crystal; symmetry; case; theory; remark; result
trigonal Hf6CN2; P-31m, trigonal; point defect V_N^{0}, cell size N_atoms = 27; r²SCAN+SOC; -; mean density of states in a window of roughly ±0.4 eV centred on E_F 0.668 states/eV per atom
monoclinic ScIrO4; P21/c, monoclinic; (001)-oriented surface, 7.0 Å thin film; DFT (r2SCAN); -; surface energy σ 1.36 J/m²
orthorhombic Mo3Ag; Cmmm, orthorhombic; -; DFT (PBEsol); -; calculated band gap 0.00 eV
Ba2Sr6Au; Fm-3m; (111) surface, 21.1 Å film; WC; doubtful; mean density of states in a window of roughly ±0.2 eV centred on E_F 1.319 states/eV per atom